Crystal & Case & Functional & Remark & Total in-plane IR intensity per cell (both components added) [km/mol] \\
\hline
α-cristobalite SiO2(101) with 4.9 single silanols per nm² & band of the O-H stretch of OH bonded to Si (one mode per cell) at the reacting site before the step O-Ru(C5H5)* + HCOOH → O-Ru(O2CH)* + CpH (earlier: RuCp2 binds at O-H and loses Cp as CpH), 1.6 nm² cell & GGA-PBEsol & not checked against measurements; rough, from few k-points & 360 \\